Calculations on PbNiF8 in R-3, #148 with r²SCAN yield an E_f of -1.76 eV per atom.
Calculations on Cs2ZnSiS4 in C2, #5 with PBEsol, at 300 K with vibrations yield a PBEsol volume at 300 K including vibrational effects of 30.53 A^3/atom.
Calculations on Ca4Mg7N8 in P3m1, #156 with r²SCAN yield a ρ of 3.00 g/cc, a formation energy ΔE_cp relative to the most competing phases of 57 meV atom⁻¹ and a cohesive energy (E_coh) of 3.98 eV per atom.
With PBE, we obtain for GdB2 in P6/mmm a ρ of 8.00 g/cc, a cohesive energy (E_coh) of 5.87 eV per atom and a total density of states (TDOS) at E_F of 0.45 per eV per atom. In experiments on it, the density is 7.96 g/cm³ (AlB2 type, calculated from lattice constants).
With r²SCAN, we obtain for scheelite-type LiTmF4 an average volume per atom of 11.4 A^3/atom.
With r2SCAN+U, we obtain for Na2Co2O5 in Ccc2, #37 a ρ of 2.81 g/cc.
Calculations on Pb2CuF6 in Cmce, #64 with r²SCAN yield a maximum atomic magnetic moment μ_max of 0.77 Bohr magnetons, a μ_0M of 0.09 T and an energy advantage of parallel spin alignment over the best alternative arrangement of 0.0 meV per magnetic atom.
With PBE, we obtain for AlHfTaO6 in P-1, #2 a ρ of 7.94 g/cc and a cohesive energy (E_coh) of 7.12 eV per atom.